Within DFT-HSE06, rhombohedral Ir3SnPb2 in No. 155 is found to have a formation energy per atom of 0.0 eV/atom.
cubic IrPtCuAl in No. 216 was studied in MACE-MPA-0 (machine-learned potential), where its formation energy per atom equals -0.5 eV/atom.
Within rVV10, LaIn2Al in P4/mmm is found to have a formation energy per atom of -0.4 eV/atom.
Within DFT-PBEsol, tetragonal ordered Ga0.5Al0.5Sb in No. 115 is found to have a formation energy per atom of -0.1 eV/atom.
Within DFT-HSE06, monoclinic MgPbCdZnTe4 in No. 10 is found to have a formation energy per atom of -0.5 eV/atom.
Within DFT (LDA), tetragonal Ta2V2GeSi in No. 99 (remark: doubtful: it includes the strain energy of another functional's geometry) is found to have a formation energy per atom of -0.5 eV/atom.
orthorhombic LaCuGaAl2 in No. 44 was studied in DFT (LDA) (remark: doubtful: it includes the strain energy of another functional's geometry), where its formation energy per atom equals -0.5 eV/atom.
BaPdAlSi2 in I-4m2 was studied in SevenNet-0 (machine-learned potential), where its formation energy per atom equals -0.6 eV/atom.
AuMg3Zn2 in Amm2 was studied in DFT-r2SCAN, where its formation energy per atom equals -0.2 eV/atom.
Within DFT (LDA), ZrRhPtIn in I-4m2 is found to have a formation energy per atom of -0.8 eV/atom.
tetragonal Sr2AlBiO6 in No. 87 was studied in SCAN (remark: doubtful: it includes the strain energy of another functional's geometry), where its formation energy per atom equals -2.5 eV/atom.
NaLi2Ta3O6 in Cm was studied in DFT-HSE06, where its formation energy per atom equals -2.4 eV/atom.